Simulation summary

formula & symmetry & system & functional & remark & result & experiment \\
\hline
antifluorite Mg2Ge & Fm-3m & neutral Ge vacancy, 24-atom cell & DFT-r2SCAN & doubtful: the moment doesn't fit the electron count, so bands are partly filled on this k-mesh & total spin moment m$_{s}$ of the cell 0.814 μB; maximum local spin moment 0.015 μB & - \\
ZnO & F-43m & - & DFT-PBE & - & polycrystalline longitudinal sound velocity 5.790 km s⁻¹; S-wave velocity of the polycrystalline material 2.695 km s⁻¹; elastic-constant Debye temperature T$_{D}$ 391.4 K & ZnO (P63mc): longitudinal speed of sound = 6.35 km/s, transverse speed of sound = 2945 m/s (single crystal, thickness shear mode), Debye temperature = 416 K \\
Y$_{3}$FeCu & P6$_{3}$/m & - & MS2 & - & DOS within ~0.4 eV of E$_{F}$ 1.135 states/eV per atom; electron spin polarization in an energy window around E$_{F}$ -17.37 %; maximum local spin moment 1.927 μB & - \\
BiTaTe$_{4}$ & Pmn2$_{1}$ & - & DFT-PBEsol & - & ΔE$_{f}$ -0.17 eV atom⁻¹ & - \\